First-principles data

HSE06 on r2SCAN+rVV10 geometries gives Y-doped polar orthorhombic Hf<sub>0.5</sub>Zr<sub>0.5</sub>O<sub>2</sub> (Pca2₁) with Y on 6.25% of cation sites and charge-compensating vacancies on 1.56% of O sites ((111) film, -3% biaxial strain, Hf<sub>15</sub>Zr<sub>15</sub>Y<sub>2</sub>O<sub>63</sub> SQS cell, homogeneous polarization switching via Pbcm with O crossing the cation planes) (remark: not checked against measurements) a barrier height for polarization switching of 154.1 meV per formula unit. DFT-LDA gives wurtzite AlN with Zn on 25% of the cation sites and Si on 25% of the cation sites (stress-free, one quasi-random Al24Zn12Si12N48 cell, lowest unconstrained path found for polarization reversal in 48 formula units) (remark: not checked against measurements) a barrier height for polarization switching of 102.4 meV per formula unit.